Calculated properties

Calculations on the etch step (*Si)3SiH + HF(g) → (*Si)2SiHF + *SiH (HF breaking the Si-Si back bond) on H-terminated Si(111) with one H per top-layer Si atom (1.15 nm² surface cell) with RPBE//r²SCAN+rVV10 (remark: not checked against measurements) yield an adsorption energy before reaction (negative if bound) of 0.02 eV and a reaction energy (from the separated reactants to the product) of 0.17 eV. With rev-vdW-DF2//r²SCAN+rVV10, we obtain for the reaction O-Hf(NEt2)3* + H2O → O-Hf(NEt2)2(OH)* + HNEt2 (co-reactant's ligand exchange; following O-H* + Hf(NEt2)4 → O-Hf(NEt2)3* + HNEt2; the grafted Hf is bonded to one O and one OH of the surface) on α-cristobalite SiO<sub>2</sub>(101) surface with a single-silanol density of 4.9 nm⁻² (1.63 nm² surface cell) (remark: not checked against measurements) an adsorption energy before reaction (negative if bound) of -0.79 eV, a reaction energy (from the separated reactants to the separated products) of -0.14 eV, a reaction energy (from the separated reactants to the separated products, at the best site found) of -0.58 eV, a reaction energy (from the separated reactants to the adsorbed products, before desorption) of -0.77 eV and a desorption energy of the gaseous product of 0.63 eV. Calculations on the etch step (*Si)2(*SiH)GeH + H2O2(g) → (*Si)(*SiH)GeH(OH) + *Si(OH) (H2O2 breaking the Ge-Si back bond) on (100)-(2×1) Si<sub>0.5</sub>Ge<sub>0.5</sub> with one H on each dimer atom (starting geometry around one Ge atom: Ge-H bond of 1.54 Å, Ge-Si bonds of 2.40, 2.41 and 2.44 Å, in a cell of 1.22 nm²) with rev-vdW-DF2//r²SCAN+rVV10 (remark: not checked against measurements; one random arrangement of the alloy) yield an adsorption energy before reaction (negative if bound) of -0.27 eV and a reaction energy (from the separated reactants to the product) of -3.34 eV.